First-principles data

Within r2SCAN, Cs2Co2Sn3O10 (space group C2/m) is found to have a formation enthalpy of -1.61 eV atom⁻¹.

Ne2MoS2 (space group P-3m1) was studied in r2SCAN+rVV10, where its V/N equals 18.6 Å³/atom.

Within r2SCAN+U, Cr5O6 (space group Cmmm) is found to have a ρ_calc of 5.06 g/cm^3, an energy above the convex hull of competing phases of 166 meV/atom and a total density of states (TDOS) at EF of 0.08 per eV per atom.

Within r2SCAN, cubic Pu3PbB (space group Pm-3m, #221) is found to have a largest site-resolved magnetic moment of 4.48 μ_B, a magnetization of 1.47 T, an abs((N_↑ − N_↓)/(N_↑ + N_↓)) at EF of 62 % and an energy advantage of parallel spin alignment over the best alternative arrangement of 15 meV per magnetic atom.

L10 VIr was studied in PBE, where its shear modulus of elasticity equals 120.3 GPa and its Young's modulus equals 315 GPa.

Within HSE06, trigonal AcCmO3 (space group P3m1, #156) is found to have a calculated bandgap of 4.80 eV.

orthorhombic Li2CuN (space group Pbcm, #57) was studied in HSE06, where its net magnetization equals 0.00 μ_B/atom.

rhombohedral Cs2Mn2Au15 (space group R-3m, #166) was studied in r2SCAN, where its largest site-resolved magnetic moment equals 4.42 μ_B, its magnetization equals 0.00 T, its abs((N_↑ − N_↓)/(N_↑ + N_↓)) at EF equals 0.0 % and its energy advantage of parallel spin alignment over the best alternative arrangement equals -66 meV per magnetic atom.